DFT-r2SCAN gives Cu₁₁SbAs₄Se₁₆ (P1, triclinic) a lattice constant a of 7.757 Å, a lattice constant b of 7.873 Å and a lattice constant c of 12.53 Å.

DFT-r2SCAN predicts that manganese substituting for iron in TlFe₂S₂ (I4/mmm, tetragonal) (substituted fraction x = 1/10) has a lattice constant a of 3.660 Å, a lattice constant c of 13.05 Å, a mean distance from the doped site to its 4 nearest neighbours of 2.157 Å and a change in volume per atom of 0.459 %.